DFT results

Calculations on antipolar orthorhombic (Pbca) Hf0.5Zr0.5O2 with Y on 6.25% of the cation sites and compensating vacancies on 1.56% of the O sites (clamped to the polar phase's (001) plane at +3% biaxial strain, in its own lowest orientation, one quasi-random Hf15Zr15Y2O63 cell) with HSE06 on r2SCAN+rVV10 geometries (remark: not checked against measurements) yield a highest filled level relative to the polar Pca21 film's (aligned at the anions) of -0.01 eV and a lowest empty level relative to the polar Pca21 film's (aligned at the anions) of 0.17 eV.
Calculations on slip by 1/6[11-2] on (111) in InSb in F-43m (in the glide set) with r2SCAN yield a slip vector length of 2.676 Å.
With r2SCAN ΔSCF on r2SCAN+rVV10 geometries, we obtain for a C atom (bonded to 2 H and 2 C; one of 2 alike) of intact adsorbed trimethyl(pyrrolidino)silane on non-crystalline Al2O3 carrying 7.2 OH per nm² of surface (surface coverage 0.90 nm⁻²) (remark: not checked against measurements; one small patch, and a learned potential made the glass; the surface is metastable, as it has a lower form; a bond of the surface opens) a core-level C 1s binding-energy shift (relative to C bonded to 2 H and 2 C in gaseous SiMe3(NC4H8)) of 0.21 eV, an initial-state part of the C 1s shift (relative to C bonded to 2 H and 2 C in gaseous SiMe3(NC4H8)) of 0.99 eV and a final-state (screening) part of the C 1s shift (relative to C bonded to 2 H and 2 C in gaseous SiMe3(NC4H8)) of -0.78 eV.
With r2SCAN + spin-orbit coupling + Boltzmann transport, we obtain for PdBi in P63/mmc (remark: the same calculation in r2SCAN missed its lab check) a phonon-limited resistivity at 295 K (along a) of 13.3 μΩ cm, a phonon-limited resistivity at 295 K (along c) of 17.0 μΩ cm and a phonon-limited resistivity at 295 K (averaged over directions) of 14.4 μΩ cm.
Calculations on the gas-phase dissociation Ru(allyl)I(CO)3 → Ru(allyl)(CO)3 + I with B2GP-PLYP-D3(BJ)//ωB97X-D3(BJ) (remark: not checked against measurements) yield a bond dissociation energy at 0 K of 2.54 eV.
With rev-vdW-DF2, we obtain for the band of the C-H stretch of CH bonded to two C and Hf (5 modes per cell) at the reacting site after the step O-Hf(C5H5)(NMe2)2* → O-HfH(C5H5)(NMe2)* + MeN=CH2 (earlier: HfCp(NMe2)3 binds at O-H and loses NMe2 as HNMe2) on α-cristobalite SiO2(101) with 4.9 single silanols per nm² (1.6 nm² cell) (remark: the product may have lower forms) a mean length of the stretching bonds of 1.089 Å.
With B3LYP-D4/C-PCM with no outer waters, we obtain for aqueous [CrO2F3]⁻ (trigonal bipyramidal, singlet) a zero-point energy of 34.2 kJ/mol and a coordination number of Cr of 5.
Calculations on the perovskite polymorph of BaSnO3 (pseudomorphic (001) layer, equibiaxial strain -2%, crystal symmetry I4/mcm) with DD-PBE0 on r2SCAN+rVV10 geometries (remark: not checked against measurements) yield a theoretical band gap of 3.37 eV.
Calculations on interstitial sulfur (S_i) in Mo in Im-3m with r2SCAN + defect scattering theory yield a residual resistivity in the dilute limit of 11.4 μΩ cm per at.%.
Calculations on the nitrogen–carbon complex (N_i–C_i) in 4H-SiC (4H polytype, charge 0, spin 1/2, about C1 symmetry, nucleus: C with 4 Si at 1.82 to 1.91 Å, 2.83 Å from the atom with the most spin) with r2SCAN on HSE06 geometries (remark: this charge is never the stable one; in a test radical the isotropic part was over 25% off the all-electron value) yield an isotropic ¹³C hyperfine coupling a of 36.4 MHz and an axial ¹³C hyperfine coupling b (A∥ = a + 2b) of 3.88 MHz.
With r2SCAN+rVV10//rev-vdW-DF2, we obtain for the elementary step SiCl2F2* → SiClF2* + Cl* on the Ni-terminated (100) surface of δ-Ni2Si (axes b < a < c) (remark: not checked against measurements) a reaction energy (each species adsorbed separately) of -1.09 eV.
With rev-vdW-DF2, we obtain for BCl3 on unpassivated, bare Pd(111) (molecular adsorption, coverage 0.95 nm⁻²) (remark: the same calculation in r2SCAN+rVV10 missed its lab check) an adsorption energy (negative if bound) of -1.26 eV.
With r2SCAN, we obtain for interstitial arsenic (As_i) in HfO2 in P42/nmc (remark: this charge state isn't settled) a distance from the As atom to its nearest neighbour, O (charge +5) of 1.68 Å, a distance from the As atom to its nearest neighbour, O (charge +4) of 1.77 Å, a distance from the As atom to its nearest neighbour, O (charge +3) of 1.77 Å, a distance from the As atom to its nearest neighbour, O (charge -1) of 1.85 Å and a distance from the As atom to its nearest neighbour, Hf (charge -3) of 2.57 Å.
Calculations on migration of the tin interstitial in TiAlN2 in I41/amd (ordered phase of the alloy) with r2SCAN yield a Bader charge of Sn (in the lowest state) of 2.23 e, a magnetic moment of Sn (in the lowest state) of 0.0 μB, a relaxation volume (in the lowest state) of 29.5 Å³ and a shortest Sn-N distance (in the lowest state) of 2.08 Å.
Calculations on centrosymmetric orthorhombic (Pbcn) HfO2 with Mg dopants on 3.12% of the metal sites and dopant-compensating vacancies on 1.56% of the O sites (in-plane lattice fixed to the polar phase's (001) plane at -2% biaxial strain, most stable orientation of this phase, one Hf31MgO63 special quasirandom structure) with HSE06 on r2SCAN+rVV10 geometries (remark: not checked against measurements) yield an energy relative to the polar Pca21 film of -26.6 meV per formula unit.
With r2SCAN on HSE06 geometries, we obtain for the vacancy–aluminum complex (VGa–AlGa) in InGaZnO4 in P2/m (Ga and Zn ordered in rows, charge -2, spin 1/2, about Cs symmetry, nucleus: In with 6 O at 2.16 to 2.24 Å, 3.08 Å from the atom with the most spin) (remark: the isotropic part lacks core polarization) an isotropic ¹¹⁵In hyperfine coupling a of -11.1 MHz and an axial ¹¹⁵In hyperfine coupling b (A∥ = a + 2b) of -0.54 MHz.
With LAK on r2SCAN geometries, we obtain for an In atom (neighbours O at 2.16, 2.16, 2.19, 2.22, 2.24 and 2.31 Å; nearest metal Zn at 3.06 Å; 3.88 Å from the defect) at interstitial H (charge 0; as H on metal; nearest metals Zn at 1.7 Å, Zn at 1.7 Å, In at 2.8 Å, Zn at 3.0 Å and In at 3.0 Å) in amorphous In-Zn oxide (In:Zn = 1:5) (remark: a learned potential made the glass; the structure isn't a minimum in HSE06; the isotropic part lacks core polarization; this form is never the stable one in HSE06) an isotropic ¹¹⁵In hyperfine coupling of -52.2 MHz, a principal ¹¹⁵In hyperfine value (smallest in size) of -50.6 MHz, a principal ¹¹⁵In hyperfine value (middle in size) of -51.4 MHz and a principal ¹¹⁵In hyperfine value (largest in size) of -54.5 MHz.
With PBE0-D3(BJ), we obtain for the gas-phase reaction Ba(NEt2)2 → BaH(NEt2) + EtN=CHMe a magnitude of the transition state's imaginary frequency of 125 cm-1, a C-H distance in the transition state (breaking bond) of 2.635 Å, a Ba-N distance in the transition state (breaking bond) of 2.752 Å and a Ba-H distance in the transition state (forming bond) of 2.344 Å.
Calculations on the reaction AlH(CH3)2* + CuCl* → AlH(CH3)2Cl* + Cu* on Al-terminated θ-CuAl2(001) with harmonic transition-state theory on RPBE//rev-vdW-DF2 (remark: no saddle, as the path falls straight to the products) yield a log10 of the forward rate constant in s⁻¹ (200 °C, per site at unit coverages) of 5.8, a log10 of the forward rate constant in s⁻¹ (300 °C, per site at unit coverages) of 6.9 and a log10 of the forward rate constant in s⁻¹ (400 °C, per site at unit coverages) of 7.6.
With transition-state theory on r2SCAN-D4//PBE0-D3(BJ), we obtain for the gas-phase reaction ZrCl3(NHEt) → ZrHCl3 + HN=CHMe (remark: not checked against measurements; the saddle lies below the separated products) a log10 of the high-pressure rate constant in s⁻¹ (200 °C) of -6.9, a log10 of the high-pressure rate constant in s⁻¹ (300 °C) of -2.5 and a log10 of the high-pressure rate constant in s⁻¹ (400 °C) of 0.3.
Calculations on the gas-phase dissociation Ru(allyl)I(CO) → Ru(allyl)(CO) + I with PBE0-D3(BJ)//ωB97X-D3(BJ) (remark: not checked against measurements) yield a bond dissociation energy at 0 K of 2.92 eV.
With ωB97M(2)//PBE0-D3(BJ), we obtain for the gas-phase reaction Ni(CO)3(PEt3) → Ni(CO)3 + PEt3 (remark: this method missed its lab check) a bond dissociation enthalpy at 298 K of 194.5 kJ/mol.
Calculations on the product complex of the gas-phase abstraction WF6 + SiCl3 → WF5 + SiCl3F (doublet) with ωB97M-V//ωB97X-D3(BJ) (remark: not checked against measurements; strong spin-orbit coupling is left out) yield an enthalpy at 298 K relative to the separated reactants of -197.4 kJ/mol.
Calculations on an O atom (neighbours Zn at 1.99 Å (which has 4 O), In at 2.18 Å (5 O), In at 2.20 Å (4 O), In at 2.21 Å (6 O); 3.35 Å from the defect) at an O vacancy holding one H (charge 0; as H on metal; the missing O was bonded to 2 In and 2 Zn; nearest metals Zn at 1.9 Å, In at 2.0 Å, Zn at 2.0 Å, In at 2.5 Å and In at 3.5 Å) in amorphous indium gallium zinc oxide with an atomic ratio of In:Ga:Zn = 2:1:3 with r2SCAN (remark: not checked against measurements; a learned potential made the glass; it may ionize in a larger cell; this form is never the stable one in HSE06) yield an isotropic ¹⁷O hyperfine coupling of -132 MHz, a principal ¹⁷O hyperfine value (smallest in size) of -121 MHz, a principal ¹⁷O hyperfine value (middle in size) of -121 MHz and a principal ¹⁷O hyperfine value (largest in size) of -154 MHz.